First-principles data

Within r²SCAN, B2 nickel monosilicide is found to have a modulus of rigidity (G) of 28 GPa and a Young's modulus of 79 GPa. Measurements on NiSi (Pnma) find a Young's modulus of 132 GPa (average for polycrystalline thin film).

perovskite holmium chromite was studied in r²SCAN, where its B_0 equals 214 GPa.

Within HSE, ordered Mg0.5Zn0.5S (Pna21) (temperature: 300) is found to have a BTE-predicted c-direction phonon thermal conductivity κ_ph at room temperature in HSE06 of 13.33 W/m-K.

Within r2SCAN, intrinsic part, bands filled at 300 K, Ge1 Hf3 N1 (Cmcm) is found to have a r2SCAN spin Hall conductivity with spin polarization parallel to the spin current of 103 ħ/e S/cm and a σ_SH (r2SCAN) of -590 ħ/e S/cm.

CuPt-ordered Ga0.5Al0.5As was studied in HSEsol, where its calculated direct band gap equals 1.73 eV, its calculated band gap in the presence of spin-orbit coupling equals 1.62 eV, its ρ equals 4.56 g/cm^3 and its energy above the convex hull of competing phases equals 3 meV/atom.

The (110) surface plane of Dy2O2(SO4) (dysprosium oxysulfate) (C2/c) was studied in r²SCAN, where its surface energy per unit area equals 0.95 J/m^2.

tetragonal lanthanum vanadate was studied in the Bethe-Salpeter equation for an X-ray absorption spectrum (on r2SCAN's bands), where its BSE absorption cross-section at the first O K-edge peak equals 1.99 Mb.

Within HSE, ordered Sn0.5Ge0.5O2 (P21/c) is found to have a calculated band gap E_g of 3.14 eV.

Within r²SCAN, LiCa3Ni intermetallic (Pnma) is found to have a modulus of rigidity (G) of 10 GPa and a Young's modulus of 26 GPa.

Within r²SCAN, LiNbO3-type lead nickelate is found to have an average volume per atom of 11.7 Å^3/atom.

The (100) surface of GaCrO3 (C2/c) was studied in r2SCAN+U, where its surface energy per unit area equals 1.27 J/m^2.

Within G0W0@r2SCAN, SrNiSn (P21/c) is found to have a G0W0 electron lifetime at 2 eV of 5.8 fs, an inelastic mean free path (IMFP) of 2 eV electrons from G₀W₀ of 2.1 nm, an inelastic mean free path (IMFP) of 5 eV electrons from G₀W₀ of 0.65 nm, a G0W0 quasiparticle lifetime of holes 2 eV below the Fermi level of 3.5 fs and an inelastic scattering length of holes at 2 eV in the G0W0 approximation of 0.4 nm.

Within r²SCAN, BeAl2SiN4 (Pmn21) is found to have a ρ of 3.25 g/cm^3, an energy above the convex hull of competing phases of 26 meV/atom and an E_coh of 5.84 eV atom⁻¹.

Within Boltzmann equation in r2SCAN, B1 Cu1 Hg2 S4 (I-4) is found to have a relative coherence contribution to the lattice thermal conductivity at room temperature (BTE, r2SCAN) of 19.00 %, a κ_ph anisotropy ratio (max/min, 300 K, r2SCAN-BTE) of 1.44, a lattice thermal conductivity along the least conductive direction at room temperature (BTE, r2SCAN) of 0.60 W/m-K, a mean relative phonon linewidth at room temperature (BTE, r2SCAN) of 5.10 % and an average κ_L (r2SCAN, 300 K) of 0.78 W/m-K.

Within r²SCAN, the (110) surface of Ti3Co5 (Cmmm) is found to have an E_vac − E_F of 4.21 eV.

The (110) surface of ZnGa2GeN4 (Pmn21) was studied in r2SCAN+rVV10, where its E_vac − E_VBM equals 5.95 eV.

Within GGA-PBEsol, Hf2RuAl3 intermetallic (P63/mmc) is found to have an E_form of -0.57 eV atom⁻¹.

Within r2SCAN+rVV10, Ba2LaRh intermetallic (P4/nmm) (remark: the magnetic order is undecided) is found to have a maximum local magnetic moment of 0.08 μB, a saturation magnetisation μ_0M_s of 0.00 T and an absolute spin polarisation at the Fermi level of 35 %.

C49 titanium disilicide was studied in r2SCAN, for the best-conducting or the mean polarisation (remark: above a zero of ε1 at 0.69 eV that is too damped to count), where its ħω_p of the lowest plasmon (most conductive polarisation or polarisation average) equals 19.16 eV.

CuCd2BSe4 (I-4) was studied in HSE, where its calculated band gap E_g equals 1.58 eV.

the lithium niobium telluride LiNb2Te4 (P3m1) was studied in r2SCAN+rVV10 (remark: the magnetic order is undecided), where its maximum local magnetic moment equals 0.32 μB, its saturation magnetisation μ_0M_s equals 0.02 T, its absolute spin polarisation at the Fermi level equals 28 % and its energy advantage of parallel spin alignment over the best alternative arrangement equals 1 meV per magnetic atom.

Within r²SCAN, ZnBe3Se4 (R3m) is found to have a ρ of 4.57 g/cm^3, an energy above the convex hull of competing phases of 33 meV/atom and an E_coh of 3.76 eV atom⁻¹.

The (124) surface of MgCd3Te4 (Amm2) was studied in r2SCAN+rVV10, where its surface energy per unit area equals 0.40 J/m^2.

Within r²SCAN, Sc4AsSe2 (Cmcm) is found to have a net spin moment of 0.00 μB/atom.